Computed values

[r2SCAN+rVV10//rev-vdW-DF2] dissociation RhCl(CO)* → RhCl* + CO* on the Si-terminated RhSi(011) surface (MnP structure, axis setting b < a < c) precovered with 15.2 Si atoms per nm², slab cell with a surface area of 1.58 nm² (remark: this method puts whole depositions too far uphill; an adsorbed state may be short-lived; the surface itself rearranges): reaction energy with each species adsorbed separately = 0.49 eV
[r²SCAN] a-InGaZnO (In:Ga:Zn = 3:2:1), O atom (bonded to 1 Ga and 2 Zn; 3.80 Å from the defect) at an O vacancy (charge 0; the missing O was bonded to 2 In and 1 Ga; nearest metals In at 1.7 Å, In at 1.9 Å, Ga at 2.6 Å, Ga at 3.1 Å and Ga at 3.4 Å) (remark: not checked against measurements; a learned potential made the glass; with the core hole its sign may differ): ΔEB(O 1s, initial state) with respect to the pristine-film O average = -0.25 eV, ΔEB(O 1s, initial state) with respect to the same site in the defect-free cell = -0.05 eV